Calculations on K4AuI2Cl [P2/m] with PBEsol+D3 yield an enthalpy of formation of -1.44 eV/atom.
Calculations on BeSe2 [Pa-3] with r2SCAN+D3(BJ)-ATM (remark: doubtful) yield an average high-frequency dielectric constant of 10.83 and a long-wavelength refractive index n∞ averaged over polarisation directions of 3.291.
With LDA, we obtain for TiS (titanium(II) sulfide) [P6_3/mmc] (remark: doubtful: the average over energy may be far from the value at the Fermi level itself, and can even change the other way) a N(E) within ~0.2 eV of EF of 0.557 states/eV per atom.
With PBEsol, we obtain for rock salt indium(III) arsenide [Fm-3m] (on the lattice of InP) a N(E) within ~0.2 eV of EF of 0.487 states/eV per atom, a mean Fermi speed of 9.091 10⁵ m/s, a direction-averaged ωp of 7.641 eV and a product of resistivity and electron mean free path, averaged over directions of 8.727 10⁻¹⁶ Ω m².
Calculations on CuHfO3 [R3c] with PBEsol yield a N(E) within ~0.4 eV of EF of 0.468 states/eV per atom, a spin polarisation in the vicinity of the Fermi level of -46.87 %, a highest Γ-point phonon frequency of the simulation cell of 720.4 cm⁻¹ and a largest on-site spin moment of 0.599 μB.
Calculations on Y2MnZnC [P4/mmm] with PET-OMat-S (machine-learned potential) yield a highest Γ-point phonon frequency of the simulation cell of 687.1 cm⁻¹.
With HSE06, we obtain for Ba4SiGeO8 [Pmn2_1] (remark: doubtful: the cell and its end members may not have kept one structure) a Ba2SiO4–Ba2GeO4 mixing energy (Pnma endmembers as reference) of 3.413 meV per atom.
With PBEsol, we obtain for BeCuAlSe3 [Cm] an average volume per atom of 19.8 Å^3/atom.